Calculated properties

rhombohedral FePt$_2$Ni$_4$ in R-3m, (11-20) facet, film 6.6 angstroms in thickness by SevenNet-l3i5 (machine-learned potential) => surface energy γ 1.94 J/m²
tetragonal Co$_2$HfSi$_2$ in I4/mmm, (100) facet, film 5.5 angstroms in thickness by DFT (PBE) => electron work function 4.50 eV
NiAs-type AlAs, (11-20) facet, film 3.7 angstroms in thickness by DFT (PBEsol) (remark: doubtful) => density of states within about 0.4 eV of the Fermi energy 0.204 states/eV per atom
orthorhombic WMoTe$_4$ in Pmma, two-dimensional crystal, 1 layer thick by HSE06@PBE => calculated minimum vertical band gap 1.618 eV
tetragonal HfSiTe in P4/nmm, (100) facet, film 9.1 angstroms in thickness by DFT (PBE) => electron work function 4.21 eV
monoclinic CoCu$_4$ in C2/m, (100) facet, film 11.0 angstroms in thickness by DFT (PBEsol) => surface energy γ 2.05 J/m²
hexagonal NbMoS$_4$ in P-6m2, neutral H in an interstitial position (H$_{i}$), supercell size: 24 atoms, reference: pure elements by PBE+D3(BJ) => formation energy -0.46 eV
monoclinic HfTa$_2$Mo$_2$C$_5$ in C2/m by DFT (PBE) => lattice parameter a 10.55 angstrom, b-axis lattice constant 3.142 angstrom, lattice parameter c 7.737 angstrom, density 11.80 g cm⁻³, mean nearest-neighbor separation 2.178 angstrom, angle between the a and c axes of the conventional cell 119.6 degrees
monoclinic InGa$_5$As$_6$ in Cm, (010) facet, film 18.6 angstroms in thickness by HSE06+D3(BJ) => EA 4.03 eV
rhombohedral In$_2$Ga$_2$P$_3$As in R3m, (11-20) facet, film 10.2 angstroms in thickness by PBE+D3 => calculated minimum vertical band gap 1.088 eV
hexagonal BN in P-6m2, two-dimensional crystal, 2 layers thick by rev-vdW-DF2 (remark: doubtful) => EA 1.65 eV; vs measured: BN (cubic, F-43m): electron affinity = -0.3 eV
CuAu in C2/m, (010) surface, 9.6 Å film by DFT (PBE) => calculated bandgap 0.00 eV
tetragonal YNi$_2$Si$_2$ in I4/mmm by PET-OMat-S (machine-learned potential) => enthalpy of formation -0.86 eV atom⁻¹
Tc in Fm-3m, (001) surface, 21.3 Å film by DFT (PBE) => mean nearest-neighbor separation 2.693 angstrom, extent of the slab's atomic coordinates along the surface normal 19.12 angstrom, shortest nearest-neighbor distance 2.626 angstrom
rhombohedral ScIn$_2$AlO$_6$ in R3, Ti substituting for Sc (TiSc), 1 in every 4 substituted by DFT (PBEsol) => lattice parameter a 5.264 angstrom, lattice parameter c 14.11 angstrom, ⟨d⟩ from the doped site to its 6 NNs 2.022 angstrom, change in cell volume per atom -0.050 %
rhombohedral Sn$_2$CGe in R3m, (11-20) facet, film 3.9 angstroms in thickness by DFT-LDA => EA 4.27 eV
HfWO4 in Pmn21, (100) surface, 4.5 Å film by DFT-LDA (remark: doubtful: the gap is so narrow that the bands may be crossed or inverted) => calculated minimum vertical band gap 0.281 eV
BAs, Si substituting for B (SiB) in a sheet, 1 in every 16 substituted by DFT (PBE) => calculated largest gap near E$_F$ 0.347 eV, calculated E$_{gap}$ (HOMO-LUMO) 0.293 eV
monoclinic Be$_3$Te$_2$S in Cc by DFT (PBEsol) => density 4.539 g cm⁻³, mean nearest-neighbor separation 2.212 angstrom, lattice parameter a 6.556 angstrom, b-axis lattice constant 11.36 angstrom, lattice parameter c 6.542 angstrom, angle between the a and c axes of the conventional cell 109.3 degrees
NaCl-type InAs, (001) facet, film 11.3 angstroms in thickness by PET-MAD-S 1.6 (machine-learned potential) => surface energy γ 0.40 J/m²; vs measured: InAs (F-43m): surface energy = 0.43 J/m² (single crystal, (110) face, indentation)
tetragonal Y$_2$Sc$_2$InN$_5$ in I4/mmm by DFT (PBE) => calculated bandgap 0.33 eV
HfTiSi4 in F222 by DFT (PBE) => density of states within about 0.2 eV of the Fermi energy 0.347 states/eV per atom
TiTa2NbO8 in Imm2, (010) surface, 3.4 Å film by DFT (PBEsol) => mean nearest-neighbor separation 1.949 angstrom, extent of the slab's atomic coordinates along the surface normal 2.549 angstrom, shortest nearest-neighbor distance 1.946 angstrom
BaSrZrSnO6 in F-43m by DFT (PBE) => bulk modulus K 143 GPa